Computed values

Na on Ge's site in GeNb2O6 (C2/c) was studied in the study of a defect (r2SCAN, along one configuration coordinate), where its defect emission linewidth (FWHM) at room temperature equals 0.60 eV and its defect Huang-Rhys factor S equals 13.3.

Within the study of a defect (r2SCAN, along one configuration coordinate), a boron dopant on a silicon site (B(Si)) in alpha-silicon nitride is found to have a defect emission linewidth (FWHM) at room temperature of 0.65 eV and a defect Huang-Rhys factor S of 8.1.